| crystal | system | method | remark | log₁₀ of the first-order rate constant for reaction from the adsorbed state, in s⁻¹, at 300 °C | log₁₀ of the first-order rate constant for reaction from the adsorbed state, in s⁻¹, at 400 °C |
|---|---|---|---|---|---|
| hydroxylated α-cristobalite SiO2(101) with 4.9 single silanols per nm² | reaction O-Cr(acac)2* + H2O → O-Cr(OH)(acac)* + Hacac (co-reactant's ligand exchange; following O-H* + Cr(acac)3 → O-Cr(acac)2* + Hacac; the grafted Cr is bonded to one O and one OH of the surface), 1.63 nm² surface cell | transition-state theory on rev-vdW-DF2//r2SCAN+rVV10 | r2SCAN+rVV10 missed its lab check on barriers; a lower path may exist; the products lie above the transition state; the saddle may be that of another motion | 3.0 | 4.5 |